First-principles data

According to r2SCAN, an ordered alloy with P substituting for 1 of 16 Ge atoms in Ge (space group Fd-3m, no. 227) (Ge15P (F-43m), uncharged cell, pure shear stress on (111) along [11-2], other stresses zero) has a separation of the neighboring germanium atoms pulled apart most when sheared to 17.5% strain of 2.506 Å, a separation of the neighboring germanium atoms pulled apart most when sheared to 21% strain of 2.515 Å, a separation of the neighboring germanium atoms pulled apart most when sheared to 24.5% strain of 2.524 Å, a separation of the neighboring germanium atoms pulled apart most when sheared to 28% strain of 2.533 Å, a separation of the neighboring germanium atoms pulled apart most when sheared to 31.5% strain of 2.540 Å and a separation of the neighboring germanium atoms pulled apart most when sheared to 35% strain of 2.551 Å.